crystal & system & functional & remark & result \\
\hline
densified amorphous SiO2 & reaction Si-O + NH3 → Si-NH2 + H-O of one molecule with one Si-O bond, at one 1.65 Å bond picked for a low transition state, with the attacked Si bonded to 4 O, and the leaving O to 2 Si at an angle of 123° to the bond & PBE0-D3(BJ) on r2SCAN+rVV10 geometries & the same calculation in r2SCAN+rVV10 missed its lab check on reaction energies; the glass is a bond-switching model & reaction energy relative to the gas-phase molecule and the pristine glass (negative = exothermic) -0.26 eV \\
GeS$_{2}$ (amorphous) & reaction Ge-S + H2S → Ge-SH + H-S of one molecule with one Ge-S bond, a single typical 2.26 Å bond between the attacked Ge (bound to 4 S) and the leaving S (bound to 2 Ge, bond angle 82°) & r2SCAN on r2SCAN+rVV10 geometries & the same calculation in r2SCAN+rVV10 missed its lab check on reaction energies; a learned potential made the glass & reaction energy relative to the gas-phase molecule and the pristine glass (negative = exothermic) 0.50 eV \\
reaction AlH(CH3)2* → Al(CH3)2* + H* on Al-terminated γ-TiAl(110) precovered with 17.5 F per nm² & in-plane cell area 1.37 nm² & RPBE//rev-vdW-DF2 & this method puts whole depositions too far uphill; the surface itself rearranges; an adsorbed state may be short-lived; it may split as it lands; the layer has a lower arrangement that the search missed; the search may have missed a lower arrangement of the layer; may include a further rebuilding of the surface & reaction energy for separately adsorbed reactants and products -0.89 eV \\
SiFN(CH$_{3}$)$_{2}$* scission to SiN(CH$_{3}$)$_{2}$* + F* on Si-terminated ZrSi$_{2}$ (021) (axis convention c < a < b) & - & r2SCAN+rVV10//rev-vdW-DF2 & not checked against measurements & reaction energy for separately adsorbed reactants and products -0.33 eV \\
elementary step CH$_{2}$N(CH)CH$_{2}$* + * → CH$_{2}$NCH$_{2}$* + CH* on Pt(111) & - & rev-vdW-DF2 & not checked against measurements & reaction energy for separately adsorbed reactants and products -0.77 eV \\
Si$_{42}$C$_{10}$O$_{64}$ model of amorphous silicon oxycarbide containing 9 at.% carbon and no hydrogen & reaction Si-O + H2S → Si-SH + H-O of one molecule with one Si-O bond, one bond chosen for a low TS, 1.68 Å long, coordination 3 O + 1 C at the attacked Si and 2 Si at the leaving O, angle at that O 125° & r2SCAN on r2SCAN+rVV10 geometries & the same calculation in r2SCAN+rVV10 missed its lab check on reaction energies; the glass is a bond-switching model & reaction energy relative to the gas-phase molecule and the pristine glass (negative = exothermic) -0.46 eV \\
H-H bond scission in adsorbed H$_{2}$ to give 2 H* on Rh(211) precovered by 7.5 O nm⁻² & in-plane cell area 1.07 nm² & RPBE//rev-vdW-DF2 & not checked against measurements & reaction energy for separately adsorbed reactants and products -0.28 eV \\
4H-SiC(000-1), with one H on each top C atom & etch step (*Si)3CH + F2(g) → (*Si)2CHF + *SiF (F2 breaking the C-Si back bond), 0.98 nm² cell & rev-vdW-DF2//r2SCAN+rVV10 & not checked against measurements; on the hexagonally stacked one of this polytype's two terraces & ΔE$_{rxn}$ from isolated reactants to product -1.99 eV \\
cleavage of surface-bound AlF into adsorbed Al and F atoms on the Al-terminated (10-11) facet of Ni$_{2}$Al$_{3}$ & - & optB88-vdW//rev-vdW-DF2 & this method puts whole depositions too far uphill & reaction energy for separately adsorbed reactants and products -0.23 eV \\
reaction Ir(acac)(CO)2* + O* → Ir(CH3C(O)CHC(CH2)O)(CO)2* + OH* on Ir(100) & acac: acetylacetonate & RPBE//rev-vdW-DF2 & this method puts whole depositions too far uphill & reaction energy for separately adsorbed reactants and products -0.69 eV \\
AlClI$_{3}$(ads) → AlClI$_{2}$(ads) + I(ads) on Al-terminated D023-ZrAl$_{3}$(110) & - & rev-vdW-DF2 & this method puts whole depositions too far uphill & reaction energy for separately adsorbed reactants and products -1.31 eV \\
Si0.5Ge0.5(100)-(2×1), with one H on each dimer atom & etch step H(g) → H (on the site's neighbour Si), with the surface's Si-Si parted (the first reaction of H• near the Ge-Si back bond of (*Ge)(*Si)(*SiH)GeH), near the site: one Si that starts bonded to Si at 2.34, Si at 2.36, Si at 2.39 and Ge at 2.40 Å, 1.22 nm² cell & rev-vdW-DF2//r2SCAN+rVV10 & not checked against measurements; one random arrangement of the alloy & ΔE$_{rxn}$ from isolated reactants to product -1.09 eV \\
reaction Ni(iPr-dad)* → Ni* + iPr-dad* on Ni/Si-terminated NiSi(010) (axes b < a < c) & iPr-dad: 1,4-diisopropyl-1,4-diazabutadiene & optB88-vdW//rev-vdW-DF2 & this method puts whole depositions too far uphill; the surface itself rearranges & reaction energy for separately adsorbed reactants and products -0.25 eV \\
*CH$_{3}$C(C)CH$_{2}$ → *CH$_{3}$C(C)CH + *H on the Al/Ru-terminated RuAl(110) facet & - & r2SCAN+rVV10//rev-vdW-DF2 & not checked against measurements; the slab's lower magnetic state isn't used & reaction energy for separately adsorbed reactants and products -0.19 eV \\
reaction Ti(N(CH3)2)Cl2* → Ti(N(CH3)2)Cl* + Cl* on Si-terminated C49-TiSi2(021) (axes a < c < b) & - & r2SCAN+rVV10//rev-vdW-DF2 & this method puts whole depositions too far uphill & reaction energy for separately adsorbed reactants and products -0.66 eV \\
reaction H$_{2}$O* → OH* + H* on Ru(0001) precovered with 0.6 p-cymene per nm² & 1.59 nm² cell, cymene: p-cymene & RPBE//rev-vdW-DF2 & not checked against measurements & reaction energy for separately adsorbed reactants and products -0.26 eV \\
sp²-bonded amorphous phase of BN & reaction B-N + HBr → B-Br + H-N of one molecule with one B-N bond, scission of a representative 1.48 Å bond, with 3 N around the attacked boron and 3 B around the leaving nitrogen, whose other bonds lie 105° and 108° from it & r2SCAN+rVV10 & this method missed its lab check on reaction energies; the glass is a bond-switching model & reaction energy relative to the gas-phase molecule and the pristine glass (negative = exothermic) 2.23 eV \\
La$_{2}$Hf$_{2}$O$_{7}$ (amorphous) & reaction La-O + NH3 → La-NH2 + H-O of one molecule with one La-O bond, one representative bond of length 2.57 Å between the attacked La (bound to 6 O) and the departing O (bound to 4 La, at 97°, 98° and 146° to the bond) & r2SCAN on r2SCAN+rVV10 geometries & the same calculation in r2SCAN+rVV10 missed its lab check on reaction energies; a learned potential made the glass; other bonds change too; the search is unsure in glasses with a metal; the attacked bond doesn't fully break & reaction energy relative to the gas-phase molecule and the pristine glass (negative = exothermic) 1.13 eV \\
Al$_{2}$SiO$_{5}$ (amorphous) & reaction Al-O + HCl → Al-Cl + H-O of one molecule with one Al-O bond, 3 typical bonds, averaged & r2SCAN on r2SCAN+rVV10 geometries & the same calculation in r2SCAN+rVV10 missed its lab check on reaction energies; a learned potential made the glass; the search is unsure in glasses with a metal; many such bonds gave no path; at some sites the attacked bond doesn't fully break & reaction energy relative to the gas-phase molecule and the pristine glass (negative = exothermic) 1.86 eV \\
fluorinated α-Al2O3(0001), with 10.2 F per nm² & ligand transfer F* + Al(CH3)3 → CH3* + AlF(CH3)2, which hands CH3 to a top Al atom (originally bonded to 2 O and 2 F; already with 2 CH3 in place of as many F), 1.37 nm² cell & HSE06-D3(BJ)//r2SCAN+rVV10 & not checked against measurements; other bonds change too; the product has a lower form; the starting surface has a lower form & overall reaction energy, separated reactants to separated products 3.00 eV; E$_{des}$ of the gaseous product 2.40 eV \\
amorphous SiO_x (x = 1.75) in a supercell of composition Si$_{40}$O$_{70}$ & reaction Si-O + HBr → Si-Br + H-O of one molecule with one Si-O bond, 3 typical bonds, averaged & r2SCAN on r2SCAN+rVV10 geometries & the same calculation in r2SCAN+rVV10 missed its lab check on reaction energies; the glass is a bond-switching model; at some sites the attacked bond doesn't fully break & reaction energy relative to the gas-phase molecule and the pristine glass (negative = exothermic) 1.66 eV \\
amorphous La2Si2O7 & reaction Si-O + HBr → Si-Br + H-O of one molecule with one Si-O bond, mean over 2 typical bonds & r2SCAN+rVV10 & this method missed its lab check on reaction energies; a learned potential made the glass; the search is unsure in glasses with a metal; many such bonds gave no path & reaction energy relative to the gas-phase molecule and the pristine glass (negative = exothermic) 0.90 eV \\
HCOOH* → HCOO* + H* on Mo(321) precovered with 2.7 CH$_{2}$CHCH$_{2}$/nm² & in-plane cell area 1.11 nm² & rev-vdW-DF2 & not checked against measurements & reaction energy for separately adsorbed reactants and products -1.31 eV \\
Al$_{3}$O$_{3}$N (amorphous) & reaction Al-N + NH3 → Al-NH2 + H-N of one molecule with one Al-N bond, reaction at Al having 2 Al–O and 2 Al–N bonds, cleaving a representative 1.92 Å bond to N that is 4-fold coordinated by Al at 100°, 101° and 113° to the cleaved bond & PBE0-D3(BJ) on r2SCAN+rVV10 geometries & the same calculation in r2SCAN+rVV10 missed its lab check on reaction energies; a learned potential made the glass; other bonds change too; the search is unsure in glasses with a metal; includes a lasting rearrangement of the glass & reaction energy relative to the gas-phase molecule and the pristine glass (negative = exothermic) 1.48 eV \\